First-principles data

## substitutional aluminum at the Hf site in the 180° polarization domain wall lying on (010) in Pca2_1 HfO₂, with the tetragonal pattern reversed and the polar layers in register, which is locally Pbca, at -2% biaxial strain across the polar axis, charge -1, defect at (0, 0, 0) of the non-polar parent's cell, one defect per 52 Å² of wall, wall moving with oxygen crossing the cation plane
LDA on r2SCAN+rVV10 geometries results
remark: not checked against measurements; uncorrected for its images' field, which can attract the wall
barrier to the wall stepping through the defect in the more favourable direction: 0.613 eV
Eb (wall step through the defect, harder direction): 0.769 eV
maximum cumulative energy rise as the domain wall passes the defect, easier direction: 0.928 eV
overall DW propagation barrier across the defect site (harder direction): 0.935 eV

## substitutional erbium at the Hf site in the 180° polarization domain wall lying on (010) in Pca2_1 Hf₀.₅Zr₀.₅O₂, wall: locally Pbca with tetragonal pattern reversed and polar layers in register, cation order: alternating planes along c, charge: -1, defect position: (0, 0, 0) in nonpolar parent cell, wall area per defect: 53 Å², wall motion: O crosses cation plane
r2SCAN on r2SCAN+rVV10 geometries results
remark: not checked against measurements; uncorrected for its images' field, which can attract the wall
barrier to the wall stepping through the defect in the more favourable direction: 0.876 eV
Eb (wall step through the defect, harder direction): 0.907 eV
maximum cumulative energy rise as the domain wall passes the defect, easier direction: 0.876 eV
overall DW propagation barrier across the defect site (harder direction): 0.907 eV

## Ta in place of Hf at the 180° domain wall on (010) in polar orthorhombic (Pca21) Hf0.5Zr0.5O2, with the tetragonal pattern kept and the polar layers in register, cations ordered in planes that alternate along c, charge +1, defect at (0, 0, 0) of the non-polar parent's cell, one defect per 53 Å² of wall, wall moving with oxygen staying in its cation tetrahedron
LDA on r2SCAN+rVV10 geometries results
remark: not checked against measurements; uncorrected for its images' field, which can attract the wall
barrier to the wall stepping through the defect in the more favourable direction: 0.255 eV
Eb (wall step through the defect, harder direction): 0.305 eV
maximum cumulative energy rise as the domain wall passes the defect, easier direction: 0.274 eV
overall DW propagation barrier across the defect site (harder direction): 0.305 eV

## proton bound to O at the 180° domain wall on (11-20) in R3c LiNbO3, Y-type domain wall, defect charge +1, position (0.875, 0.25, 0.625) referred to the paraelectric parent's rhombohedral cell, one defect per 82 Å² in the wall plane
r2SCAN+rVV10 results
remark: not checked against measurements; uncorrected for its images' field, which can attract the wall
barrier to the wall stepping through the defect in the more favourable direction: 0.031 eV
Eb (wall step through the defect, harder direction): 0.125 eV
maximum cumulative energy rise as the domain wall passes the defect, easier direction: 0.570 eV
overall DW propagation barrier across the defect site (harder direction): 0.625 eV

## Zr substituting for Hf at a (011)-oriented head-to-tail 90° domain wall in ferroelectric orthorhombic HfO₂ (Pca21), twin with axes permuted to (a,c,b), O remaining in its tetrahedral cation cage as the wall advances, one defect of charge 0 per 74 Å² of wall, located at (0.5, 0.5, 0) in the nonpolar parent cell
PBEsol on r2SCAN+rVV10 geometries results
remark: not checked against measurements
barrier to the wall stepping through the defect in the more favourable direction: 0.057 eV
Eb (wall step through the defect, harder direction): 0.098 eV
maximum cumulative energy rise as the domain wall passes the defect, easier direction: 0.122 eV
overall DW propagation barrier across the defect site (harder direction): 0.123 eV
intrinsic domain-wall motion barrier (no defect) for the same wall area: 0.079 eV

## proton bound to O at the 180° domain wall on (100) in tetragonal PbTiO3, a and b constrained to SrTiO₃ substrate values, total defect charge q = +1, defect at x, y, z = (0.5, 0, 0.5) in the non-polar parent phase cell, one per 65 Å² of wall area, no bowing or kinks during wall motion
LDA on r2SCAN+rVV10 geometries results
remark: not checked against measurements; uncorrected for its images' field, which can attract the wall; may not be converged with the cell's length
barrier to the wall stepping through the defect in the more favourable direction: 0.441 eV
Eb (wall step through the defect, harder direction): 0.443 eV
maximum cumulative energy rise as the domain wall passes the defect, easier direction: 0.615 eV
overall DW propagation barrier across the defect site (harder direction): 0.618 eV

## substitutional gadolinium at the Hf site in the 180° polarization domain wall lying on (100) in Pca2_1 HfO₂, tetragonal order retained and polar layers in registry across the DW, defect charge -1, site (0, 0, 0) of the nonpolar reference cell, 1 defect/51 Å² of DW, DW propagation by intra-tetrahedral O displacement
r2SCAN+rVV10 results
remark: not checked against measurements; the fixed cell favours places midway through a step; depends on the cell's width; uncorrected for its images' field, which can attract the wall
barrier to the wall stepping through the defect in the more favourable direction: 0.016 eV
Eb (wall step through the defect, harder direction): 0.016 eV
maximum cumulative energy rise as the domain wall passes the defect, easier direction: 0.407 eV
overall DW propagation barrier across the defect site (harder direction): 0.413 eV

## Mg in place of Zr at the 180° domain wall on (010) in polar orthorhombic (Pca21) ZrO2, with the tetragonal pattern reversed and the polar layers in register, which is locally Pbca, charge -2, defect at (0, 0, 0) of the non-polar parent's cell, one defect per 54 Å² of wall, wall moving with oxygen crossing the cation plane
r2SCAN on r2SCAN+rVV10 geometries results
remark: not checked against measurements; uncorrected for its images' field, which can attract the wall
barrier to the wall stepping through the defect in the more favourable direction: 0.774 eV
Eb (wall step through the defect, harder direction): 0.818 eV
maximum cumulative energy rise as the domain wall passes the defect, easier direction: 0.784 eV
overall DW propagation barrier across the defect site (harder direction): 0.818 eV

## Mn on the Ti site at the 180° ferroelectric domain wall on the (100) plane in tetragonal BaTiO₃, a and b constrained to SrTiO₃ substrate values, total defect charge q = 0, defect at x, y, z = (0.5, 0.5, 0.5) in the non-polar parent phase cell, one per 65 Å² of wall area, no bowing or kinks during wall motion
HSE06 on r2SCAN+rVV10 geometries results
remark: not checked against measurements; may not be converged with the cell's length
barrier to the wall stepping through the defect in the more favourable direction: 0.448 eV
Eb (wall step through the defect, harder direction): 0.448 eV
maximum cumulative energy rise as the domain wall passes the defect, easier direction: 0.448 eV
overall DW propagation barrier across the defect site (harder direction): 0.448 eV
intrinsic domain-wall motion barrier (no defect) for the same wall area: 0.413 eV

## Er in place of Li at the 180° domain wall on (11-20) in R3c LiNbO3, the Y wall, charge +2, defect at (0.25, 0.25, 0.25) of the non-polar parent's rhombohedral cell, one defect per 82 Å² of wall
PBEsol on r2SCAN+rVV10 geometries results
remark: not checked against measurements; uncorrected for its images' field, which can attract the wall
barrier to the wall stepping through the defect in the more favourable direction: 0.102 eV
Eb (wall step through the defect, harder direction): 0.114 eV
maximum cumulative energy rise as the domain wall passes the defect, easier direction: 0.193 eV
overall DW propagation barrier across the defect site (harder direction): 0.200 eV

## Nb_Ga at the 180° (21-30) domain wall in wurtzite GaN, IDB*, kink density 1 per 2.5 cells, wall displacement via kink migration, charge +2, wall coverage one defect per 87 Å²
r2SCAN on r2SCAN+rVV10 geometries results
remark: not checked against measurements; uncorrected for its images' field, which can attract the wall
barrier to the wall stepping through the defect in the more favourable direction: 0.704 eV
Eb (wall step through the defect, harder direction): 0.708 eV
maximum cumulative energy rise as the domain wall passes the defect, easier direction: 1.333 eV
overall DW propagation barrier across the defect site (harder direction): 1.333 eV

## Sc in place of Al at the 180° domain wall on (21-30) in wurtzite AlN, an IDB* with a kink every 2½ cells, whose step moves those kinks, at +4% biaxial strain across the polar axis, charge 0, one defect per 83 Å² of wall
r2SCAN+rVV10 results
remark: not checked against measurements
barrier to the wall stepping through the defect in the more favourable direction: 0.507 eV
Eb (wall step through the defect, harder direction): 0.513 eV
maximum cumulative energy rise as the domain wall passes the defect, easier direction: 0.821 eV
overall DW propagation barrier across the defect site (harder direction): 0.867 eV
intrinsic domain-wall motion barrier (no defect) for the same wall area: 0.665 eV

## Al on the Ti site at the 180° ferroelectric domain wall on the (100) plane in tetragonal BaTiO₃, a and b constrained to SrTiO₃ substrate values, total defect charge q = -1, defect at x, y, z = (0.5, 0.5, 0.5) in the non-polar parent phase cell, one per 65 Å² of wall area, no bowing or kinks during wall motion
r2SCAN on r2SCAN+rVV10 geometries results
remark: not checked against measurements; uncorrected for its images' field, which can attract the wall
barrier to the wall stepping through the defect in the more favourable direction: 0.196 eV
Eb (wall step through the defect, harder direction): 0.196 eV
maximum cumulative energy rise as the domain wall passes the defect, easier direction: 0.320 eV
overall DW propagation barrier across the defect site (harder direction): 0.320 eV

## substitutional yttrium at the Zr site in the 180° polarization domain wall lying on (010) in Pca2_1 ZrO₂, Pbca-like wall, tetragonal mode reversed, polar layers in registry, charge state -1, defect at (0, 0, 0) in the nonpolar parent cell, one defect per 54 Å² of wall, wall motion with O passing through the cation plane
r2SCAN+rVV10 results
remark: not checked against measurements; uncorrected for its images' field, which can attract the wall
barrier to the wall stepping through the defect in the more favourable direction: 0.719 eV
Eb (wall step through the defect, harder direction): 0.752 eV
maximum cumulative energy rise as the domain wall passes the defect, easier direction: 0.719 eV
overall DW propagation barrier across the defect site (harder direction): 0.752 eV

## paired Gd_Hf and V_O at the 180° DW on (010) in o-Hf₀.₅Zr₀.₅O₂ (Pca2_1), sign change of the tetragonal order parameter at a locally Pbca wall, polar sheets in register, layer-by-layer cation order along c, charge +1 defect at (x, y, z) = (0, 0, 0) and (0.25, -0.25, -0.25) of the nonpolar parent cell, 3-fold O site, one such defect every 53 Å² of wall, O crosses the metal plane during wall migration
r2SCAN+rVV10 results
remark: not checked against measurements; the defect partly reverses its neighbours; the defect changes its form as the wall passes; a layer can be half reversed, so the wall's places are only nominal; the defect's form is only metastable; a well on the path isn't counted; uncorrected for its images' field, which can attract the wall
barrier to the wall stepping through the defect in the more favourable direction: 1.012 eV
Eb (wall step through the defect, harder direction): 1.223 eV
maximum cumulative energy rise as the domain wall passes the defect, easier direction: 1.284 eV
overall DW propagation barrier across the defect site (harder direction): 1.541 eV

## Fe in place of Ti at the 180° domain wall on (100) in tetragonal BaTiO3, with a and b clamped to SrTiO3, charge -1, defect at (0.5, 0.5, 0.5) of the non-polar parent's cell, one defect per 65 Å² of wall, wall moving held flat
HSE06 on r2SCAN+rVV10 geometries results
remark: not checked against measurements; uncorrected for its images' field, which can attract the wall; may not be converged with the cell's length
barrier to the wall stepping through the defect in the more favourable direction: 0.234 eV
Eb (wall step through the defect, harder direction): 0.235 eV
maximum cumulative energy rise as the domain wall passes the defect, easier direction: 0.425 eV
overall DW propagation barrier across the defect site (harder direction): 0.426 eV

## Sr in place of Hf at the 180° domain wall on (010) in polar orthorhombic (Pca21) HfO2, with the tetragonal pattern reversed and the polar layers in register, which is locally Pbca, charge -2, defect at (0, 0, 0) of the non-polar parent's cell, one defect per 106 Å² of wall, wall moving with oxygen crossing the cation plane
r2SCAN+rVV10 results
remark: not checked against measurements; uncorrected for its images' field, which can attract the wall
barrier to the wall stepping through the defect in the more favourable direction: 1.562 eV
Eb (wall step through the defect, harder direction): 1.673 eV
maximum cumulative energy rise as the domain wall passes the defect, easier direction: 1.705 eV
overall DW propagation barrier across the defect site (harder direction): 1.814 eV

## 180° domain wall on (11-20) in wurtzite-type AlN containing a N vacancy, (11-20) armchair IDB, defect in the +3 charge state, 107 Å² of wall per defect, wall constrained to stay flat while moving
PBEsol on r2SCAN+rVV10 geometries results
remark: not checked against measurements; uncorrected for its images' field, which can attract the wall
barrier to the wall stepping through the defect in the more favourable direction: 1.474 eV
Eb (wall step through the defect, harder direction): 1.474 eV
maximum cumulative energy rise as the domain wall passes the defect, easier direction: 2.242 eV
overall DW propagation barrier across the defect site (harder direction): 2.487 eV

## substitutional yttrium at the Hf site in the 180° polarization domain wall lying on (110) in Pca2_1 Hf₀.₅Zr₀.₅O₂, with the tetragonal pattern reversed and the polar layers in register, cations ordered in planes that alternate along c, charge -1, defect at (0.5, 0.5, 0) of the non-polar parent's cell, one defect per 74 Å² of wall, wall moving with oxygen crossing the cation plane
LDA on r2SCAN+rVV10 geometries results
remark: not checked against measurements; depends on the cell's width; uncorrected for its images' field, which can attract the wall
barrier to the wall stepping through the defect in the more favourable direction: 0.178 eV
Eb (wall step through the defect, harder direction): 0.348 eV
maximum cumulative energy rise as the domain wall passes the defect, easier direction: 0.387 eV
overall DW propagation barrier across the defect site (harder direction): 0.401 eV

## substitutional carbon at the O site in the 180° polarization domain wall lying on (010) in Pca2_1 Hf₀.₅Zr₀.₅O₂, sign change of the tetragonal order parameter at a locally Pbca wall, polar sheets in register, layer-by-layer cation order along c, charge -2 defect at (x, y, z) = (0.25, 0.75, 0.25) of the nonpolar parent cell, 3-fold O site, one every 53 Å² of wall, O crosses the metal plane during wall migration
r2SCAN+rVV10 results
remark: not checked against measurements; uncorrected for its images' field, which can attract the wall
barrier to the wall stepping through the defect in the more favourable direction: 0.698 eV
Eb (wall step through the defect, harder direction): 0.743 eV
maximum cumulative energy rise as the domain wall passes the defect, easier direction: 0.861 eV
overall DW propagation barrier across the defect site (harder direction): 0.863 eV

## Ca_Ga at the 180° (21-30) domain wall in wurtzite GaN, IDB*, kink density 1 per 2.5 cells, wall displacement via kink migration, charge -1, wall coverage one defect per 87 Å²
PBEsol on r2SCAN+rVV10 geometries results
remark: not checked against measurements; uncorrected for its images' field, which can attract the wall
barrier to the wall stepping through the defect in the more favourable direction: 0.852 eV
Eb (wall step through the defect, harder direction): 0.866 eV
maximum cumulative energy rise as the domain wall passes the defect, easier direction: 1.321 eV
overall DW propagation barrier across the defect site (harder direction): 1.406 eV

## interstitial Li at the 180° domain wall on (010) in polar orthorhombic (Pca21) Hf0.5Zr0.5O2, wall: locally Pbca with tetragonal pattern reversed and polar layers in register, cation order: alternating planes along c, charge: +1, defect position: (0, 0, 0.5) in nonpolar parent cell, wall area per defect: 53 Å², wall motion: O crosses cation plane
LDA on r2SCAN+rVV10 geometries results
remark: not checked against measurements; uncorrected for its images' field, which can attract the wall
barrier to the wall stepping through the defect in the more favourable direction: 0.801 eV
Eb (wall step through the defect, harder direction): 0.820 eV
maximum cumulative energy rise as the domain wall passes the defect, easier direction: 0.899 eV
overall DW propagation barrier across the defect site (harder direction): 0.899 eV

## substitutional magnesium at the Hf site in the 180° polarization domain wall lying on (010) in Pca2_1 HfO₂, Pbca-like wall, tetragonal mode reversed, polar layers in registry, charge state -2, defect at (0, 0, 0) in the nonpolar parent cell, one defect per 53 Å² of wall, wall motion with O passing through the cation plane
HSE06 on r2SCAN+rVV10 geometries results
remark: not checked against measurements; uncorrected for its images' field, which can attract the wall
barrier to the wall stepping through the defect in the more favourable direction: 1.077 eV
Eb (wall step through the defect, harder direction): 1.122 eV
maximum cumulative energy rise as the domain wall passes the defect, easier direction: 1.086 eV
overall DW propagation barrier across the defect site (harder direction): 1.122 eV

## paired La_Hf and V_O at the 180° DW on (010) in o-HfO₂ (Pca2_1), opposite sign of tetragonal distortion in the two domains, no polar-layer offset, local Pbca structure, defect of charge +1 at fractional coordinates (0, 0, 0) and (-0.25, -0.25, -0.25) of the paraelectric parent, 3-coordinated oxygen site, wall area 53 Å² per defect, oxygen crosses the cation plane as the wall moves
r2SCAN+rVV10 results
remark: not checked against measurements; the defect changes its form as the wall passes; a layer can be half reversed, so the wall's places are only nominal; uncorrected for its images' field, which can attract the wall
barrier to the wall stepping through the defect in the more favourable direction: 0.695 eV
Eb (wall step through the defect, harder direction): 1.878 eV
maximum cumulative energy rise as the domain wall passes the defect, easier direction: 0.942 eV
overall DW propagation barrier across the defect site (harder direction): 2.108 eV